Calculated properties

At the r²SCAN level, BaMg2Ga (Cmcm) shows a formation energy per atom of -0.27 eV per atom. At the r²SCAN level, MnNi2Ir (P4/mmm) shows a formation energy per atom of -0.17 eV per atom. At the r2SCAN+rVV10 level, K2LiPuBr6 (P2_1/c) shows a formation energy per atom of -1.93 eV per atom. At the r²SCAN level, YMg4Rh (Pmma) shows a formation energy per atom of -0.31 eV per atom. At the r²SCAN level, Fe4PtAl5 (P4/mmm) shows a formation energy per atom of -0.36 eV per atom. At the r²SCAN level, Zr2Si2TeSe (P4mm) shows a formation energy per atom of -1.04 eV per atom. At the r²SCAN level, PtIn (P6_3/mmc) shows a formation energy per atom of -0.63 eV per atom. According to r²SCAN, La2Ni4GaAl (P-3m1) has a formation energy per atom of -0.50 eV per atom.